{"compound": "VSeTe", "space_group": "P-3m1", "system": "sheet, 3 layers", "method": "PBE+D3(BJ)", "remark": "doubtful", "density of electronic states g(E) within roughly 0.2 eV on either side of the Fermi level [states/eV per atom]": 0.285, "spin polarization near the Fermi level [%]": -29.94}
{"compound": "MgAl2", "space_group": "I4/mmm", "system": "neutral Al vacancy, 27-atom cell", "method": "PBEsol", "density of electronic states g(E) within roughly 0.4 eV on either side of the Fermi level [states/eV per atom]": 0.423}
{"compound": "rhombohedral Cd1 Mg1 S1 Se1(112̄0) surface", "space_group": "R3m", "system": "film thickness 6.2 Å", "method": "PBEsol", "ionization potential [eV]": 6.0}
{"compound": "monoclinic Nb1 O8 Ta1 Y2", "space_group": "C2", "system": "bromine incorporated on the oxygen sublattice (site 1 of 4), 1 out of 16", "method": "r2SCAN+rVV10", "calculated maximum gap around the Fermi energy [eV]": 2.998, "calculated HOMO-LUMO gap [eV]": 0.895}